According to HSE, a neutral V_Ca center (site 2 of 2) in Ca3YHf2As6 (C2/m, No. 12) (36-atom cell, from the pure elements) (remark: doubtful: it includes the strain energy of another functional's geometry) has a formation energy of 5.07 eV.

According to GAM, Cu5As2O10 (P-1, No. 2) (remark: doubtful: the moment doesn't fit the electron count, so bands are partly filled on this k-mesh) has a largest spin moment on one atom of 0.560 μB.

At the r²SCAN level, a P_Ge center (site 5 of 6) in Ge6C (C2/m, No. 12) (1 in 24) shows a substitution energy of 0.06 eV.

According to optB88-vdW, a (10-10)-oriented surface of RbTlI2 (R-3m, No. 166) (4.3 Å film) has an ionization energy of 5.24 eV.

According to r²SCAN, Nb2Ir3Co3 (Amm2) has a magnetic moment of 0.39 μB per atom.

According to HSE, Y3IrPtAgIn3 (P3, No. 143) has a density of states within about 0.4 eV of the Fermi level of 0.450 states/eV per atom.

At the GGA-PBEsol level, BaAuO2 (R-3m) shows an elastic constant C13 of 42.55 GPa, an elastic constant C33 of 95.33 GPa, an elastic constant C44 of 7.66 GPa, a Poisson's ratio (Hill average) of 0.390, a longitudinal speed of sound in a polycrystal of 3.113 km/s and a transverse speed of sound in a polycrystal of 1.324 km/s.

According to HSE, a two-dimensional crystal of CoSb2O3Br2 (remark: not the ground state) has a calculated widest gap near the Fermi level of 3.570 eV, a calculated gap between filled and empty levels of 3.570 eV and a largest spin moment on one atom of 2.627 μB.

At the LDA level, Ti substituting for Pt in PtTe2 (P-3m1) (11.1% Ti) shows a density of states within about 0.4 eV of the Fermi level of 0.414 states/eV per atom.

According to HSEsol, the (110) surface of BaCaZn (P4/nmm) (10.9 Å film) has a density of states within about 0.2 eV of the Fermi level of 0.856 states/eV per atom.

At the HSE level, a Mn_Zn center (site 1 of 2) in ordered Cd0.4Zn0.6O (R-3m, No. 166) (1 in 12) (remark: doubtful: the result may have an error that comes from the set-up or the analysis) shows a substitution energy of -0.88 eV.

At the rVV10 level, BaSeS (Cmcm, No. 63) shows an electron effective mass of 0.92 electron masses.

According to r²SCAN, a (110)-oriented surface of Zr2AuAg (P4/mmm, No. 123) (4.3 Å film) has a density of states within about 0.2 eV of the Fermi level of 1.310 states/eV per atom.

According to r²SCAN, a neutral V_Al center (next to 6 Al, 2 Cu and 4 Mo) in Mo4NiCuAl10 (Pmmm, No. 47) (32-atom cell, from the pure elements) has a formation energy of 3.08 eV.

According to optB86b-vdW, VPdTe4 (Cm, No. 8) (remark: doubtful: it includes the strain energy of another functional's geometry) has a formation energy of -0.26 eV per atom.

At the r²SCAN level, a (001)-oriented surface of YRe4Si2 (P42/mnm, No. 136) (4.1 Å film) shows a surface energy of 2.94 J/m².

At the vdW-DF level, a (110)-oriented surface of SrLaAgIn (F-43m, No. 216) (11.0 Å film) (remark: doubtful: it includes the strain energy of another functional's geometry) shows a surface energy of 0.74 J/m².

According to r²SCAN, a (10-10)-oriented surface of CaMgPt2Al2 (P-3m1, No. 164) (15.2 Å film) has a calculated band gap of 0.00 eV.

According to r2SCAN+SOC, the (001) surface of PtBiSb (P213) (13.2 Å film) has a work function of 4.47 eV.

At the GGA-PBEsol level, Y4AlCl5 (C2/m, No. 12) shows a density of states within about 0.2 eV of the Fermi level of 0.373 states/eV per atom, a shear modulus (Hill average) of 14.60 GPa, a Young's modulus (Hill average) of 35.81 GPa, a Poisson's ratio (Hill average) of 0.226, a longitudinal speed of sound in a polycrystal of 3.421 km/s and a transverse speed of sound in a polycrystal of 2.034 km/s.

According to r²SCAN, a neutral V_Sn center in Sn2Cr3Se8 (C2/m, No. 12) (26-atom cell) has a mean outward shift of the defect site's first shell of neighbours of -0.060 Å and a largest shift of a host atom of 0.222 Å.

According to GW (G0W0 from r2SCAN), a neutral Rb-on-K antisite in RbK2Bi (Fm-3m) (32-atom cell) has a calculated widest gap near the Fermi level of 0.924 eV and a calculated gap between filled and empty levels of 0.924 eV.

According to SevenNet-l3i5 (machine-learned potential), a Lu_Y center (14-fold site) in La2Y2O (P4/mmm, No. 123) (1 in 12) has a substitution energy of 0.09 eV.

According to LDA, Mg substituting for Cd (site 2 of 2) in Cd2HgSe3 (R3) (1 in 8) (remark: doubtful: it includes the strain energy of another functional's geometry) has a substitution energy of -1.39 eV.

According to HISS, HfZr2Cu (P4/mmm, No. 123) has a calculated band gap of 0.00 eV.

According to GGA-PBEsol, Sc2TiRh3 (P4/mmm, No. 123) has a bulk modulus of 164 GPa.

According to GGA-PBEsol, a Ti_Pd center in delta-Pd2Al3 (1 in 18) has a substitution energy of 2.94 eV.

At the rVV10 level, Zr3TaTe8 (R-3m) shows a bulk modulus of 29 GPa.

At the HSE06+D3(BJ) level, TaS2 (tantalum disulfide) (R-3m, No. 166) shows a density of states within about 0.4 eV of the Fermi level of 0.370 states/eV per atom.

According to r²SCAN, a Ti_Sc center (next to 2 As, 3 Sb and 1 Te) in Sc4Sb2AsTe (P2/m, No. 10) (1 in 16) has a density of states within about 0.4 eV of the Fermi level of 0.364 states/eV per atom, a spin polarisation near the Fermi level of 8.74 %, a net spin moment of the cell of 1.264 μB and a largest spin moment on one atom of 1.128 μB.

At the GGA-PBEsol level, BaAu2SnSb (I-4m2) shows a density of states within about 0.2 eV of the Fermi level of 0.361 states/eV per atom, a shear modulus (Hill average) of 20.47 GPa, a Young's modulus (Hill average) of 55.91 GPa, an elastic constant C11 of 95.90 GPa, an elastic constant C12 of 51.93 GPa and an elastic constant C13 of 62.10 GPa.

At the HSE level, a neutral V_Pb center (site 1 of 3) in Pb3Sn3Se2Te4 (Cm, No. 8) (36-atom cell) shows a calculated widest gap near the Fermi level of 0.635 eV and a calculated gap between filled and empty levels of 0.000 eV.